First-principles data

| crystal | space group | system | functional | result |
|---|---|---|---|---|
| Ag$_{2}$Nb$_{3}$S$_{6}$ | Cmc2$_{1}$ | - | r2SCAN meta-GGA | E$_{f}$ -1.02 eV atom⁻¹ |
| SO2F2 | Fmm2 | (012) surface | r²SCAN+rVV10 | specific surface energy 0.18 J/m2 |
| BeBi$_{7}$CuPd$_{15}$ | P1 | - | r2SCAN meta-GGA | shear elastic modulus 22 GPa; Young modulus 61 GPa |
| NaMgZnAlTe4 | Pc | - | HSE06 hybrid DFT | theoretical band gap 2.68 eV |